| crystal | space group | case | functional | remark | result |
|---|---|---|---|---|---|
| La₃Sc | Imm2 | - | r2SCAN | - | lattice constant a 3.725 Å; lattice constant b 11.76 Å; lattice constant c 6.278 Å; density 5.575 g/cm³; mean distance to the nearest neighbour 3.487 Å; mean distance from Sc to its 12 nearest neighbours 3.627 Å |
| Ta2N | R-3m | - | PBEsol | - | volume 13.2 Å³/atom |
| Al₄HfSb₄ScV₂ | C222 | 2 + 2 superlattice | LDA | - | volume 18.2 Å³/atom |
| ordered Zr₀.₅Ti₀.₅Cl₄ | P2 | 1 + 1 superlattice | LDA | - | volume 23.6 Å³/atom |
| MoSe₂ | - | two-dimensional structure, two layers, parallel, Se over Se | rev-vdW-DF2 | - | computed band gap 1.39 eV |
| S₂Sn | - | two-dimensional structure | HSEsol | - | computed smallest direct gap 2.639 eV |
| Ga3SbAs2 | P3m1 | - | PBE | - | lattice constant a 4.181 Å; lattice constant c 10.24 Å; density 5.149 g/cm³; mean distance to the nearest neighbour 2.518 Å; mean distance from Ga to its 4 nearest neighbours 2.562 Å |
| InTe | - | two-dimensional structure | PBEsol+D3 | - | ionization energy 5.43 eV |
| TiCrN2 | P4/nmm | 2 + 2 superlattice | MACE-MPA-0 (machine-learned potential) | not the ground state | formation energy -1.11 eV/atom |
| Be₄Br₆ClI | Pm | 2 + 2 superlattice | LDA | doubtful: it includes the strain energy of another functional's geometry | formation energy -1.28 eV/atom |
| Ba₂O₆SnZr | P4/mmm | - | LDA | doubtful: it includes the strain energy of another functional's geometry | formation energy -3.12 eV/atom |
| Si3H | - | sheet | PBE0@PBE | - | computed smallest direct gap 2.783 eV |